Simulation summary

According to transition-state theory on r2SCAN+rVV10, the reaction O-H* + O-Ni(iPr-amd)* → (O)2Ni* + HiPr-amd (later ligand exchange; following O-H* + Ni(iPr-amd)2 → O-Ni(iPr-amd)* + HiPr-amd; the grafted Ni is bonded to one O of the surface; iPr-amd = N,N'-diisopropylacetamidinato) on OH-terminated amorphous SiO2 (4.1 OH/nm²) (A = 1.45 nm² per surface cell) (remark: this method missed its lab check on barriers; may be largely strain; one patch of a glass that a learned potential made; the products lie above the transition state) has a decadic logarithm of the kinetic constant for passing over the barrier, k in s⁻¹, at 100 °C of 11.1, a decadic logarithm of the kinetic constant for passing over the barrier, k in s⁻¹, at 200 °C of 11.4, a decadic logarithm of the kinetic constant for passing over the barrier, k in s⁻¹, at 300 °C of 11.6 and a decadic logarithm of the kinetic constant for passing over the barrier, k in s⁻¹, at 400 °C of 11.8.